First-principles data

CaBiO2I [I4mm], (100) surface, 9.9 Å film by GGA-PBEsol => EA 3.7 eV
cubic SnAuYCa [F-43m], (1 1 0) face, thickness t = 5.2 Å by HISS+SOC => EA 3.0 eV
monoclinic WCs2O2F4 [C2/m], (0 1 0) face, thickness t = 12.3 Å by MS0 => EA 3.1 eV
rhombohedral PtS2 (platinum(IV) sulfide) [R-3m], two-dimensional (2D) nanosheet, 2 monolayers by HSEsol => EA 4.5 eV
trigonal AlIn2N3 [P-3m1], (11-20) face, thickness t = 7.9 Å by HISS => EA 4.7 eV
SrSb2 [P21/m], (110) surface, 6.4 Å film by HSE => EA 4.0 eV
monoclinic SnPO3F (tin(II) monofluorophosphate) [P21/c], two-dimensional (2D) nanosheet, thickness 1 layer by r²SCAN => EA 2.6 eV
RbAgI2 [I-4m2], (100) surface, 6.7 Å film by r²SCAN (remark: doubtful: the cell's symmetry or starting geometry may have kept it from a lower structure) => EA 2.1 eV
monoclinic Zn2Hg3Se2Te3 [Cm], (0 1 0) face, thickness t = 6.5 Å by GGA-PBEsol => EA 4.1 eV
chalcopyrite AgInSe2 [I-42d], (110) surface, 10.7 Å film by WC => EA 4.7 eV
orthorhombic Si2CGe [Fmm2], (1 0 0) face, thickness t = 12.2 Å by r²SCAN => EA 4.1 eV
tetragonal Ba4As2O [I4mm], (1 0 0) face, thickness t = 12.6 Å by N12-SX => EA 1.9 eV
NaHgSe [C2/m], (010) surface, 10.7 Å film by LDA => EA 3.5 eV
trigonal RaAs2O6 [P-31m], (10-11) face, thickness t = 10.4 Å by HSE => EA 2.9 eV
monoclinic AlBi2ScO6 [P21/c], (0 1 0) face, thickness t = 8.4 Å by HSE => EA 2.9 eV
trigonal AlGa3As4 [P3m1], (11-20) face, thickness t = 4.0 Å by PBE0@PBE => EA 3.1 eV